DFT results

zircon-type hafnium(IV) silicate, carbon dopant on an oxygen site by DFT-r2SCAN (remark: this charge state isn't settled) -> distance from the C atom to its nearest neighbour, O (charge +1) 1.59 Å, displacement of the C atom from the lattice site (charge +1) 0.77 Å